alpha-Al2O3 (R-3c), Ca on Al's site next to Si on Al's site, charge -2 | DFT-r2SCAN (remark: such values missed their lab check) | initial-state O 1s BE shift vs. pristine bulk (one atom, 3.0 Å from defect center): -1.91 eV | initial-state O 1s BE shift vs. pristine bulk (one atom, 3.2 Å from defect center): -1.13 eV | O 1s binding energy shift from the defect-free crystal in the initial-state approximation, for one atom 3.4 Å from the defect centre (lower value of 2 site types at this distance): -1.72 eV | initial-state ΔEB(O 1s) w.r.t. perfect crystal (one atom at r = 3.4 Å from defect center, higher-valued of 2 site types at this r): -0.76 eV | initial-state O 1s BE shift vs. pristine bulk (one atom, 3.7 Å from defect center): -1.35 eV | initial-state O 1s BE shift vs. pristine bulk (one atom, 4.0 Å from defect center): -1.25 eV
m-hafnia, (Si_{Hf}–Cu_{i}) defect complex, in the q = +3 charge state | DFT-r2SCAN (remark: such values missed their lab check) | initial-state ΔEB(O 1s) w.r.t. perfect crystal (one atom at r = 2.9 Å from defect center, higher-valued of 2 site types at this r): 1.98 eV | initial-state O 1s BE shift vs. pristine bulk (one atom, 3.7 Å from defect center): 0.67 eV
hexagonal lanthana, (Al_{La}–Hf_{La}) defect complex, in the q = +1 charge state | DFT-r2SCAN (remark: such values missed their lab check) | average change in oxygen 1s binding energy from its perfect-crystal value for 2 atoms 4.4 Å from the defect center (initial-state approximation): -0.30 eV | initial-state O 1s BE shift vs. pristine bulk (one atom, 5.3 Å from defect center): -0.24 eV
HfZrO4 (Pc), Al on Zr's site next to La on Zr's site, polar orthorhombic phase, Hf and Zr in alternate (001) planes, charge -2 | DFT-r2SCAN (remark: such values missed their lab check) | initial-state O 1s BE shift vs. pristine bulk (one atom, 3.4 Å from defect center): -0.47 eV | O 1s binding energy shift from the defect-free crystal in the initial-state approximation, for one atom 3.5 Å from the defect centre (lower value of 2 site types at this distance): -1.06 eV | initial-state ΔEB(O 1s) w.r.t. perfect crystal (one atom at r = 3.5 Å from defect center, higher-valued of 2 site types at this r): -0.31 eV | initial-state O 1s BE shift vs. pristine bulk (one atom, 3.8 Å from defect center): -0.19 eV | O 1s binding energy shift from the defect-free crystal in the initial-state approximation, for one atom 4.0 Å from the defect centre (lower value of 2 site types at this distance): -0.58 eV | initial-state ΔEB(O 1s) w.r.t. perfect crystal (one atom at r = 4.0 Å from defect center, higher-valued of 2 site types at this r): -0.49 eV
monoclinic zirconium dioxide, (Al_{Zr}–Cl_{O}) defect complex, defect charge 0, O site with CN = 3, host d(O–Zr) = 2.05–2.16 Å | DFT-r2SCAN (remark: such values missed their lab check) | initial-state O 1s BE shift vs. pristine bulk (one atom, 5.4 Å from defect center): 0.22 eV
cubic Sc2O3 (Ia-3), interstitial H next to interstitial H, charge 0 | DFT-r2SCAN (remark: such values missed their lab check) | initial-state O 1s core-level binding energy shift relative to the pristine crystal, averaged over 2 atoms at 2.2 Å from the defect center (lower value of 2 inequivalent site types at that distance): -0.07 eV | initial-state ΔEB(O 1s) w.r.t. perfect crystal (one atom at r = 2.2 Å from defect center, higher-valued of 2 site types at this r): -0.01 eV | initial-state O 1s BE shift vs. pristine bulk (one atom, 2.3 Å from defect center): -0.04 eV | O 1s binding energy shift from the defect-free crystal in the initial-state approximation, for one atom 2.4 Å from the defect centre (lower value of 2 site types at this distance): -0.07 eV | initial-state ΔEB(O 1s) w.r.t. perfect crystal (one atom at r = 2.4 Å from defect center, higher-valued of 2 site types at this r): 0.00 eV | average change in oxygen 1s binding energy from its perfect-crystal value for 2 atoms 3.6 Å from the defect center (initial-state approximation): 0.02 eV
rhombohedral LAO, (V_{O}–H_{i}) defect complex, in the q = +1 charge state | DFT-r2SCAN (remark: such values missed their lab check; the H fills the vacancy) | average change in oxygen 1s binding energy from its perfect-crystal value for 8 atoms 2.6 Å from the defect center (initial-state approximation): 0.27 eV | initial-state O 1s BE shift vs. pristine bulk (one atom, 3.6 Å from defect center): 0.09 eV | average change in oxygen 1s binding energy from its perfect-crystal value for 2 atoms 3.8 Å from the defect center (initial-state approximation): 0.26 eV
hexagonal germania, (P_{Ge}–V_{Ge}) defect complex, in the q = -1 charge state | DFT-r2SCAN (remark: such values missed their lab check) | initial-state O 1s BE shift vs. pristine bulk (one atom, 5.0 Å from defect center): -0.80 eV | initial-state O 1s BE shift vs. pristine bulk (one atom, 5.2 Å from defect center): -0.81 eV | initial-state O 1s BE shift vs. pristine bulk (one atom, 5.7 Å from defect center): -1.46 eV
cubic yttria, (Si_{Y}–V_{O}) defect complex, defect charge +3, Y site with CN = 6, host d(Y–O) = 2.25–2.33 Å | DFT-r2SCAN (remark: such values missed their lab check) | initial-state O 1s BE shift vs. pristine bulk (one atom, 1.5 Å from defect center): 1.51 eV | initial-state O 1s BE shift vs. pristine bulk (one atom, 1.7 Å from defect center): 1.53 eV | initial-state O 1s BE shift vs. pristine bulk (one atom, 1.9 Å from defect center): 1.67 eV | initial-state O 1s BE shift vs. pristine bulk (one atom, 2.9 Å from defect center): 1.56 eV | initial-state O 1s BE shift vs. pristine bulk (one atom, 3.3 Å from defect center): 1.04 eV | initial-state O 1s BE shift vs. pristine bulk (one atom, 3.4 Å from defect center): 0.11 eV
c-indium(III) oxide, (Mg_{In}–Zn_{In}) defect complex, defect charge 0, In site with CN = 6, host d(In–O) = 2.13–2.23 Å | DFT-r2SCAN (remark: such values missed their lab check) | initial-state O 1s BE shift vs. pristine bulk (one atom, 1.1 Å from defect center): -0.60 eV | initial-state O 1s BE shift vs. pristine bulk (one atom, 2.0 Å from defect center): 1.83 eV | initial-state O 1s BE shift vs. pristine bulk (one atom, 2.6 Å from defect center): -0.50 eV | O 1s binding energy shift from the defect-free crystal in the initial-state approximation, for one atom 2.8 Å from the defect centre (lower value of 2 site types at this distance): -0.43 eV | initial-state ΔEB(O 1s) w.r.t. perfect crystal (one atom at r = 2.8 Å from defect center, higher-valued of 2 site types at this r): -0.01 eV | initial-state O 1s BE shift vs. pristine bulk (one atom, 3.0 Å from defect center): -0.46 eV
magnesium oxide, (N_{O}–Sc_{Mg}) defect complex, in the q = 0 charge state | DFT-r2SCAN (remark: such values missed their lab check) | average change in oxygen 1s binding energy from its perfect-crystal value for 4 atoms 2.4 Å from the defect center (initial-state approximation): 0.30 eV | initial-state O 1s core-level binding energy shift relative to the pristine crystal, averaged over 4 atoms at 3.2 Å from the defect center (lower value of 2 inequivalent site types at that distance): -0.09 eV | initial-state ΔEB(O 1s) w.r.t. perfect crystal (one atom at r = 3.2 Å from defect center, higher-valued of 2 site types at this r): 0.17 eV
beta-gallium(III) oxide, (In_{Ga}–Ga_{i}) defect complex, q = +3, 4-fold and 6-fold coordinated Ga sites, host Ga–O bond lengths 1.84–1.87 Å and 1.94–2.07 Å, respectively | DFT-r2SCAN (remark: such values missed their lab check) | average change in oxygen 1s binding energy from its perfect-crystal value for 2 atoms 4.9 Å from the defect center (initial-state approximation): 0.72 eV